Calculated properties

| Formula | Symmetry | System | Functional | Remark | Result |
|---|---|---|---|---|---|
| amorphous InGaZnO4 with 6.9 OH per nm² | - | band of the O-H stretch of weakly hydrogen-bonded OH bonded to two Zn (the higher in wavenumber of 2 such; one mode per cell) at the reacting site before the step O-MoO2Cl* + H2O → O-MoO2(OH)* + HCl (earlier: MoO2Cl2 binds at O-H and loses Cl as HCl), 1.2 nm² cell | rev-vdW-DF2 | one small patch, and a learned potential made the glass | average length of the stretching bonds 0.976 angstrom |
| amorphous In-Ga-Zn oxide (In:Ga:Zn = 2:3:1) | - | O atom (bonded to 3 Ga at 1.85 to 1.94 Å), defect-free, quenched sample 8 | r2SCAN with semicore states | such values missed their lab check; a learned potential made the glass | ¹⁷O quadrupole coupling C_Q (eQV_zz/h) 4.08 MHz |
| In segregant at the Ti-terminated Rh(111)/TiN(111) coincidence interface | - | A = 1.00 nm² per solute, coincidence lattice of 16:13 surface meshes, azimuthal rotation 13.9°, TiN strained by -0.4% and -0.4% | RPBE | the same calculation in r2SCAN missed its lab check; an idealized interface, with no sites tried inside the TiN; the conductor would break within itself first | ΔW_sep per solute atom (Rice-Wang), solute on the TiN fracture surface, negative for embrittlement -0.06 eV |
| extra H atom at an interstitial site near the amorphous La2O3/amorphous SiO2 interface | - | 1.8 Å from interface 2 in a-La2O3, bonded to 1 O for q = +1 and to 3 La for q = -1 | HSE06 | one site in one model; includes a wider rearrangement of the stack; not converged with the cell's size; this method missed its lab check; includes rebonding | mass-weighted displacement ΔQ between charge states +1 and -1 31.2 amu^½ Å |
| Q³ α-cristobalite SiO2(101) surface (4.9 SiOH nm⁻²) | - | band of the O-H stretch of OH bonded to Si (one mode per cell) at the reacting site before the step B-O-H* + HfCl4 → B-O-HfCl3* + HCl (earlier: BCl3 binds at O-H and loses Cl as HCl, then H2O replaces the grafted group's Cl with OH, releasing HCl (twice)), slab model with a cell area of 1.6 nm² | r2SCAN+rVV10 | - | average length of the stretching bonds 0.965 angstrom; bond-parallel Cartesian force constant k∥ between the two bonded atoms 48.8 eV/Å² |
| amorphous gallium-zinc oxide (2:1 Ga:Zn) | - | O atom (bonded to 2 Ga and 1 Zn; 3.51 Å from the defect) at interstitial H (charge +1; as a hydroxyl; nearest metals Ga at 2.4 Å, Zn at 2.5 Å, Zn at 2.6 Å, Ga at 2.8 Å and Ga at 3.1 Å) | r2SCAN | such values missed their lab check; a learned potential made the glass | ¹⁷O quadrupole coupling C_Q (eQV_zz/h) 5.03 MHz; EFG asymmetry parameter η 0.31 |
| zinc-blende indium monophosphide | - | carbon–oxygen defect pair (C_P–O_P), charge 0, atom: C with 4 In at 2.18 to 2.26 Å, part of the defect | PBEsol ΔSCF on r2SCAN geometries | such values missed their lab check; one k-point can split like atoms by about 0.3 eV | C 1s BE shift referenced to the carbon-on-phosphorus defect with charge -1 0.36 eV |
| amorphous In-Ga-Zn oxide (In:Ga:Zn = 2:1:1) | - | In atom (neighbours O at 2.14, 2.16, 2.16, 2.18 and 2.20 Å; H at 1.92 Å; nearest metal Zn at 2.86 Å; 1.92 Å from the defect) at an O vacancy holding one H (charge +1; as H on metal; the missing O was bonded to 3 In and 1 Zn; nearest metals In at 2.0 Å, Zn at 2.0 Å, In at 2.3 Å, In at 2.4 Å and Ga at 3.2 Å) | LAK ΔSCF on r2SCAN geometries | not checked against measurements; a learned potential made the glass; without the cell's charged background, about 0.2 eV higher per unit of positive charge | ΔEB(In 3d) with respect to the pristine-film In average -0.27 eV |
| the reaction Ni(PF3)4* → Ni(PF3)3* + PF3* on Ni/Si-terminated NiSi(111) precovered with 5.2 Cl per nm² | - | 1.54 nm² cell | harmonic transition-state theory on r2SCAN+rVV10//rev-vdW-DF2 | the same calculation in rev-vdW-DF2 missed its lab check on clean surfaces' barriers; the barrier may be too high, as the path starts above the reactants' lowest state; the layer rearranges into a higher form than its reference, and a lower one may exist; the search may have missed a lower arrangement of the layer; may be too fast, as any rise to the separated fragments isn't counted | log10 of the rate constant of the forward reaction in s⁻¹ at 200 °C -5.7; log10 of the rate constant of the forward reaction in s⁻¹ at 300 °C -2.2; log10 of the rate constant of the forward reaction in s⁻¹ at 400 °C 0.3; log₁₀ of the reaction probability per gas-surface collision at 300 °C, without blocking by the layer -14.3 |
| a single W adatom on Cu(111) with Sb in a quarter of its top layer | - | - | r2SCAN+rVV10 | this method missed its lab check on metal adatoms; functionals disagree on its spin; the added element's arrangement is assumed; one such structure, met by chance | ΔE_ads relative to the free atom, after incorporation into or rearrangement of the surface -6.090 eV |
| reaction Ni(CH2CHCH2)(Cp)* → Ni(cyclo[CCHCHCHCH])(CH2CHCH2)* + H* on Ni-terminated δ-Ni2Si(100) (axes b < a < c) precovered with 7.6 H per nm² | - | periodic surface cell of 1.05 square nanometres | rev-vdW-DF2 | this method missed its lab check on clean surfaces' barriers; the layer rearranges into a higher form than its reference, and a lower one may exist; DFT didn't follow the whole path | Ea,app (from the gas-phase reactant) -0.61 eV |
| intermediate along the aqueous pathway breaking the Si–N bond of the Si3N4 model cluster Si(NH2)2(OH)-NH2 with anionic H2PO4⁻ | - | 3 further explicit waters, etchant at 1 mol/L, associative path; at this point: adduct | B3LYP-D4/C-PCM | - | Si–N distance to the leaving group 2.030 angstrom |
| amorphous indium-gallium oxide (1:2 In:Ga) | - | O atom (bonded to 1 In and 3 Ga; 3.44 Å from the defect) at an O vacancy (charge 0; the missing O was bonded to 1 In and 2 Ga; nearest metals Ga at 1.6 Å, In at 1.7 Å, Ga at 1.9 Å, Ga at 3.0 Å and Ga at 3.4 Å) | HSE06 on r2SCAN geometries | such values missed their lab check; a learned potential made the glass | ¹⁷O quadrupole coupling C_Q (eQV_zz/h) 2.17 MHz |
| Ta diffusion along the symmetric tilt grain boundary of hcp Ru with boundary plane (10-12) and tilt axis [1-210] | - | - | r2SCAN | this method missed its lab check | relative stability of substitutional Ta (energy above the lowest-energy Ta state there) 0.00 eV; substitutional tantalum–ruthenium vacancy pair energy relative to the most stable tantalum state there 1.45 eV |
| C on O's site with added H near the interface of amorphous SiO2 on amorphous InGaZnO4 | - | 1.2 Å into the amorphous SiO2 from interface 1 | HSE06 | one site in one model; a metastable level; includes a wider rearrangement of the stack; an unsure charge correction; its depth differs with its charge; this method missed its lab check | (+2/+1) charge transition level above the VBM of amorphous InGaZnO4 1.53 eV |
| isolated Re atom on free-standing monolayer h-BN with a four-atom hole (one N and its 3 neighbours) passivated by one H on each of its 6 rim atoms | - | - | r2SCAN+rVV10 | this method missed its lab check | energy at the top of the pass-through barrier, relative to the atom far from the sheet 1.04 eV; saddle-point energy for Re permeation through the sheet, relative to bulk Re 9.00 eV; saddle-point energy for permeation through the sheet, relative to an adatom on the pristine sheet 1.26 eV |
| short-circuited Ru(0001)/wurtzite AlN(0001)/Ru(0001) capacitor | - | 8 cation planes thick, hcp Ru strained to fit the film, abrupt single-domain model, with 1/3 H added for each outermost cation at its top interface, polarized toward the top interface | r2SCAN+rVV10 | not checked against measurements | through-thickness electric field in the film (positive along P, negative against it) 0.6 MV/cm |
| 3C-carborundum | F-43m | nickel atom occupying a silicon lattice site, 3C polytype, charge +1, spin 1/2, about C3v symmetry, nucleus: Ni with 4 C at 1.92 to 1.93 Å, part of the defect and with the most spin | r2SCAN on HSE06 geometries | transition-metal guests' couplings missed their lab check; the orbital term is left out, and may be large | ⁶¹Ni anisotropic hyperfine interaction constant b (A∥ = a + 2b) -41.3 MHz |
| t-phase HfO2 (space group P42/nmc) with 6.25 cation% La and 6.25 cation% P | - | no applied stress, one SQS realization with cell contents Hf28La2P2O64 | PBEsol | not checked against measurements; the tetragonal cell is distorted, and is tetragonal only on average | smallest of the three pseudocubic lattice parameters 5.084 angstrom; intermediate pseudocubic lattice parameter 5.109 angstrom; length of the longest pseudocubic cell edge 5.190 angstrom |
| clean Mo(110) | - | Cl atom (bonded to W, and to 3 Mo of the surface; one of 2 alike) of intact adsorbed WOCl4, adsorbed at an areal density of 0.89/nm² | RPBE ΔSCF on r2SCAN+rVV10 geometries | not checked against measurements; partly dissociated, with a bond stretched by over 18%; at best metastable, as a reacted form is lower | Cl 2p3/2 binding energy shift relative to Cl bonded to W in gas-phase WOCl4 (work function of the adsorbate-free surface added) -1.97 eV |
| β-Si3N4(0001) with 6.0 NH2 and 6.0 NH per nm² | - | band of the twist of CH2 bonded to two C (mixed with the twist of CH2 bonded to C and Si; one mode per cell) at the reacting site after the step N-H* + Si(nPr)(OMe)3 → N-Si(nPr)(OMe)2* + MeOH, 1.5 nm² cell | r2SCAN+rVV10 | such values missed their lab check in r2SCAN+rVV10; the product may have lower forms | harmonic vibrational frequency 1328 cm^-1; harmonic freq. (deuterated, H → D) 974 cm^-1 |
| bare Pt(111) | - | O atom (in CO; bonded to C) of the adsorbed product of the step Ni(CO)4 → Ni(CO)3* + CO*, coverage 0.94 per nm² | r2SCAN on r2SCAN+rVV10 geometries | the program warned about the relaxation's electronic state; the product may have lower forms | ground-state partial charge on O from Bader analysis -1.09 e; Q_Bader of O (final state, incl. core-hole charge) -0.72 e; Bader electrons gained by the adsorbate upon core-hole creation (overestimates the charge transfer) 0.90 |
| cubic yttrium sesquioxide | - | calcium atom occupying an yttrium lattice site, Y site with 6 O ligands, mean bond length 2.28 Å, net spin moment 2 μB when the charge is +1 and 1 μB when it is 0 | HSE06 | the same atoms are lower as another defect; the host also self-traps holes; such energies were too low in their lab check | vertical photoionization energy for hole emission from charge state +1 1.57 eV |
| amorphous In-Zn oxide (In:Zn = 1:2) | - | In atom (bonded to 6 O at 2.08 to 2.31 Å), defect-free, quenched sample 6 | LAK on r2SCAN geometries | such values missed their lab check, which had only other elements; a learned potential made the glass | ¹¹⁵In quadrupolar coupling constant C_Q -198 MHz |
| clean W(110) surface after addition of 1.2 O/nm² | - | recoil ejection of WO from the surface, outward-normal kick to the whole WO group incl. shared ligands, 10 W-W and 2 O-W bonds to the surface, W 1.16 Å below the highest atom, 0.85 nm² cell, 0 K, single trajectory at 11.56 eV recoil | r2SCAN molecular dynamics | - | polar emission angle as the W comes clear of the surface 45 degrees; kinetic energy of W parallel to the surface at the moment of escape 0.18 eV; total kinetic energy of the slab atoms at the moment the W comes clear 0.78 eV; displacement of the most displaced slab atom as the tungsten atom clears the surface 0.62 angstrom |
| a Ge dangling bond (backed by two Si and one Ge) near the interface of SiO2 on relaxed Si0.25Ge0.75(001) | - | 0.9 Å into the Si0.25Ge0.75 from interface 1, total charge 0, reaction: Ge-H + H2O → Ge-OH + H2 | HISS | one path at one site in one model; the products have a lower arrangement; not checked against measurements | reverse barrier 1.17 eV |
| otherwise unpassivated GaN(10-10) surface | - | reaction Ga(CH3)3(g) + NH2* → NH(Ga(CH3)2)* + CH4(g) (exchange with a surface group; the two bonds swap partners) at a surface Ga atom, adjacent N-H group, surface supercell of 1.32 nm² | ωB97M-V//r2SCAN+rVV10 | not checked against measurements; a higher saddle may lie on the way; the saddle covers only a later part of the step; the saddle covers only part of the step | activation energy of the reverse reaction starting from the adsorbed products 0.50 eV |
| polar orthorhombic (Pca21) ZrO2 with N on 3.12% of the anion sites and compensating vacancies on 1.56% of the O sites | - | lattice-matched to the (001) plane of the polar phase at 0% biaxial strain, in its own lowest-energy orientation, Zr32O61N2 supercell | LDA | not checked against measurements | smallest of the three pseudocubic lattice parameters 5.020 angstrom; intermediate pseudocubic lattice parameter 5.050 angstrom; length of the longest pseudocubic cell edge 5.208 angstrom |
| SiO2 on the Si3N4 substrate | - | N atom (bonded to 3 Si at 1.71 to 1.78 Å; 3.2 Å from the defect's centre; 0.8 Å into the amorphous SiO2 from the interface) at an N vacancy with added Cl (charge 0; 1.9 Å into the amorphous SiO2 from the interface) in a stack | HSE06 | one small model of the interface; atoms move off their sites | N IAO charge (ground state) -1.11 e |
| monoclinic ordered Sc0.125Al0.875N | Cm | niobium atom occupying an aluminum lattice site, ordered alloy, substitution at a 2a site surrounded by 4 nitrogen atoms on average 1.91 Å away, grown to best favour this substitution, with niobium and aluminum chemical potentials of -0.39 and -0.51 eV referenced to the pure elements | r2SCAN with HSE06 band edges | the host itself is unstable; the chemical potentials are unsure; not checked against measurements | defect formation energy of the +2 charge state for EF at the valence band edge -3.10 eV; defect formation energy of the +1 charge state for EF at the valence band edge -0.14 eV; defect formation energy of the 0 charge state for EF at the valence band edge 3.40 eV; defect formation energy of the -1 charge state for EF at the valence band edge 8.21 eV; defect formation energy of the -2 charge state for EF at the valence band edge 13.55 eV; defect formation enthalpy with the Fermi energy at midgap 2.25 eV |
| hydroxylated m-ZrO2(001) (7.5 μ-OH per nm²) | - | band of the symmetric Zr-O stretch of OH bonded to Hf and two Zr (one mode per cell) at the reacting site after the step O-H* + HfCl4 → O-HfCl3* + HCl, slab model with a cell area of 1.1 nm² | PBEsol | the product may have lower forms | average length of the stretching bonds 2.264 angstrom |
| Mo(NH3)Br* → MoBr* + NH3* on the Mo/N-terminated β-Mo2N(001) surface | - | - | harmonic transition-state theory on optB88-vdW//rev-vdW-DF2 | the same calculation in rev-vdW-DF2 missed its lab check on barriers | log10 of the rate constant of the forward reaction in s⁻¹ at 200 °C 6.5; log10 of the rate constant of the forward reaction in s⁻¹ at 300 °C 7.6; log10 of the rate constant of the forward reaction in s⁻¹ at 400 °C 8.3 |